zinc-blende Si<sub>0.5</sub>Ge<sub>0.5</sub>, B replacing Si complexed with F in an interstitial position, an ordered alloy, charge -1, spin 1/2, about C3v symmetry, nucleus: Ge with 4 Si at 2.39 to 2.40 Å, 3.32 Å from the atom with the most spin, mean of 3 alike by PBEsol on HSE06 geometries (remark: this charge is never the stable one; probably depends on the cell's size) -> net spin on the atom (in its Voronoi cell) 0.016 electrons
4H-SiC in P63mc, As on Si's site next to vanadium (V, which isn't a vacancy) on Si's site, 4H polytype, charge 0, spin 1, on the hexagonal site of Si and the quasi-cubic site of Si, about Cs symmetry, nucleus: Si with 4 C at 1.85 to 1.90 Å, 3.02 Å from the atom with the most spin, mean of 2 alike by r2SCAN on HSE06 geometries -> net spin on the atom (in its Voronoi cell) 0.011 electrons
HfO<sub>2</sub> (hafnia) in Pca2<sub>1</sub>, No. 29, La replacing Hf, charge 0, spin 1/2, about C1 symmetry, nucleus: Hf with 7 O at 2.04 to 2.25 Å, 3.13 Å from the atom with the most spin by r2SCAN on HSE06 geometries (remark: a lower, rearranged state exists; the electron may be partly the host's own) -> net spin on the atom (in its Voronoi cell) -0.005 electrons
hexagonal lanthana in P-3m1, No. 164, Y replacing La complexed with the O vacancy, charge -1, spin 1/2, on the O site with 6 La at a mean 2.73 Å, about C1 symmetry, nucleus: La with 7 O at 2.37 to 2.91 Å, 3.73 Å from the atom with the most spin by DD-PBE0 on HSE06 geometries (remark: this charge is never the stable one; the defect's images may have set the spin's place) -> net spin on the atom (in its Voronoi cell) 0.078 electrons
ordered Hf<sub>0.5</sub>Zr<sub>0.5</sub>O<sub>2</sub> in Pc, No. 7, Sc replacing Hf complexed with Ta replacing Hf, polar orthorhombic phase, Hf and Zr in alternate (001) planes, charge -1, spin 1/2, about C1 symmetry, nucleus: Ta with 7 O at 2.04 to 2.28 Å, part of the defect and with the most spin by PBEsol on HSE06 geometries -> net spin on the atom (in its Voronoi cell) 0.541 electrons
diamond cubic silicon, Ga at a substitutional site complexed with S at a substitutional site, charge 0, spin 1/2, about C3v symmetry, nucleus: Si with 4 Si at 2.36 Å, 4.5 Å from the atom with the most spin, mean of 3 alike by r2SCAN on HSE06 geometries (remark: probably depends on the cell's size) -> net spin on the atom (in its Voronoi cell) 0.001 electrons
monoclinic zirconium dioxide in P2<sub>1</sub>/c, No. 14, Ga replacing Zr complexed with the O vacancy, charge -2, spin 1/2, on the O site with 3 Zr at a mean 2.09 Å, about C1 symmetry, nucleus: Zr with 6 O at 2.11 to 2.26 Å, with the most spin by hybrid DFT (HSE06) -> net spin on the atom (in its Voronoi cell) 0.436 electrons, net s spin on the atom (in its PAW sphere) 0.032 electrons, net p spin on the atom (in its PAW sphere) 0.001 electrons, net d spin on the atom (in its PAW sphere) 0.292 electrons, net f spin on the atom (in its PAW sphere) 0.001 electrons
anatase titania in I4<sub>1</sub>/amd, No. 141, Mn replacing Ti, charge 0, spin 3/2, about D2d symmetry, nucleus: Ti with 6 O at 1.91 to 1.99 Å, 3.02 Å from the atom with the most spin, mean of 4 alike by PBEsol on HSE06 geometries -> net spin on the atom (in its Voronoi cell) 0.014 electrons
wurtzite GaN in P63mc, Sn on Ga's site next to a vacancy of Ga, charge +1, spin 3/2, about Cs symmetry, nucleus: Sn with 4 N at 1.99 to 2.08 Å, part of the defect, 4.67 Å from the atom with the most spin by DD-PBE0 on HSE06 geometries (remark: the ground state is unsure) -> net spin on the atom (in its Voronoi cell) -0.002 electrons
alpha-germanium, vacancy complexed with H in an interstitial position, at the measured lattice, charge -2, spin 1/2, about Cs symmetry, nucleus: Ge with 4 Ge at 2.46 to 2.54 Å, 2.54 Å from the atom with the most spin, mean of 2 alike by PBEsol on HSE06 geometries (remark: probably depends on the cell's size; sensitive to the k-mesh) -> net spin on the atom (in its Voronoi cell) 0.051 electrons
alpha-Al2O3 in R-3c, Mg on Al's site next to interstitial Cu, charge +1, spin 1/2, about C1 symmetry, nucleus: Cu with 6 O at 1.94 to 2.09 Å, 1 Mg at 2.20 Å and 1 Al at 2.26 Å, part of the defect and with the most spin by DD-PBE0 on HSE06 geometries -> net spin on the atom (in its Voronoi cell) 0.740 electrons
BN in F-43m, Mn on B's site, charge +1, spin 1/2, about D2d symmetry, nucleus: Mn with 4 N at 1.75 Å, part of the defect and with the most spin by r2SCAN on HSE06 geometries -> net spin on the atom (in its Voronoi cell) 0.979 electrons